compound  case  method  remark  difference in gas-referenced transition-state energy between the covered and clean surfaces (covered − clean) [eV]
step H$_{2}$O* → OH* + H* on DMPD-precovered Ru(0001) (1.3 DMPD/nm²)  1.59 nm² cell, dmpd: 2,4-dimethylpentadienyl  r²SCAN+rVV10//rev-vdW-DF2  the same calculation in rev-vdW-DF2 missed its lab check on clean surfaces' barriers; the clean surface's cell may differ in width  -0.10
the reaction AlH(CH3)2* → AlH(CH3)* + CH3* on Al-terminated RuAl(100) precovered with 2.5 (EtCp) per nm²  1.61 nm² cell  RPBE//rev-vdW-DF2  the barrier may be too high, as the path starts above the reactants' lowest state; the layer rearranges into a higher form than its reference, and a lower one may exist; the search may have missed a lower arrangement of the layer; the barrier may be too low, as DFT didn't follow the whole path; the clean surface's cell may differ in width  2.68
reaction MoH2Cp2* → MoHCp2* + H* on Mo(110) precovered with 4.6 H per nm²  simulation cell of 1.75 nm² in the surface plane  RPBE//rev-vdW-DF2  -  0.16
reaction H$_{2}$* + F* → HF* + H* on Ir(211) precovered with 14.6 F per nm²  simulation cell of 1.09 nm² in the surface plane  RPBE//rev-vdW-DF2  the layer has a lower arrangement that the search missed; the layer rearranges into a higher form than its reference, and a lower one may exist; the clean surface's value is doubtful; the clean surface was searched harder than the layer; it binds differently on the clean surface  2.04
reaction Co(iPr-amd)2* → Co(CH3CH(CH2)NC(CH3)NCH(CH3)CH3)(iPr-amd)* + H* on Co/Si-terminated CoSi(100) precovered with 2.6 CH3 per nm²  1.56 nm² cell, iPr-amd: N,N'-diisopropylacetamidinate  optB88-vdW//rev-vdW-DF2  the same calculation in rev-vdW-DF2 missed its lab check on clean surfaces' barriers; the clean surface was searched harder than the layer  1.51
reaction Si2H6* → 2 SiH3* on Si-terminated CoSi2(111) precovered with 3.4 (EtCp) per nm²  simulation cell of 1.49 nm² in the surface plane  r²SCAN+rVV10//rev-vdW-DF2  the same calculation in rev-vdW-DF2 missed its lab check on clean surfaces' barriers; the layer has a lower arrangement that the search missed; DFT didn't follow the whole path; the clean surface's cell may differ in width  1.37
reaction Ti(N(CH3)2)2Cl2* → Ti(N(CH3)2)2Cl* + Cl* on Al-terminated γ-TiAl(110) precovered with 3.7 N(CH3)2 per nm²  simulation cell of 1.37 nm² in the surface plane  rev-vdW-DF2  this method missed its lab check on clean surfaces' barriers; the program warned about an electronic state; the layer rearranges into a higher form than its reference, and a lower one may exist; it binds differently on the clean surface  2.54
the reaction SiH3N(CH3)2* → SiH2N(CH3)2* + H* on Si-terminated tetragonal WSi2(112) precovered with 4.8 CH3 per nm²  1.24 nm² cell  optB88-vdW//rev-vdW-DF2  the same calculation in rev-vdW-DF2 missed its lab check on clean surfaces' barriers; the surface itself rearranges; it binds differently on the clean surface  1.96
the reaction SiH4* + F* → SiH3* + HF* on Si-terminated MnP-type RhSi(011) (axes b < a < c) precovered with 10.1 F per nm²  1.58 nm² cell  rev-vdW-DF2  this method missed its lab check on clean surfaces' barriers; the layer has a lower arrangement that the search missed; the barrier may be too high, as the path starts above the reactants' lowest state; the surface itself rearranges; the layer rearranges into a lower form than its reference; may include a further rebuilding of the surface; it binds differently on the clean surface; the clean surface's value is doubtful  1.84
reaction RhCl(PF3)2* + B* → Rh(PF3)2* + BCl* on Rh(111) precovered with 23.5 B per nm²  A = 1.57 nm²  RPBE//rev-vdW-DF2  the layer has a lower arrangement that the search missed; the barrier may be far too high, as the path may not begin at the reactant's lowest pose; the surface itself rearranges; the layer rearranges into a higher form than its reference, and a lower one may exist; the search may have missed a lower arrangement of the layer; the clean surface's value is doubtful; the clean surface's cell may differ in width  -0.03
reaction TiCpCl3* → TiCpCl2* + Cl* on Al-terminated Al3Ti(110) precovered with 5.0 C2H5 per nm²  simulation cell of 1.4 nm² in the surface plane  r²SCAN+rVV10//rev-vdW-DF2  the same calculation in rev-vdW-DF2 missed its lab check on clean surfaces' barriers; the program warned about an electronic state; the layer rearranges into a higher form than its reference, and a lower one may exist; it binds differently on the clean surface  0.73
Si$_{3}$H$_{8}$* + Cl* → SiH$_{3}$SiH$_{2}$SiH$_{2}$* + HCl* at the Si-terminated (10$\bar{1}$2) facet of NbSi$_{2}$ with 9.1 Cl per nm² already preadsorbed  simulation cell of 1.53 nm² in the surface plane  r²SCAN+rVV10//rev-vdW-DF2  the same calculation in rev-vdW-DF2 missed its lab check on clean surfaces' barriers; the layer has a lower arrangement that the search missed; the barrier may be too high, as the path starts above the reactants' lowest state; the surface itself rearranges; the search may have missed a lower arrangement of the layer; may include a further rebuilding of the surface; it binds differently on the clean surface  1.91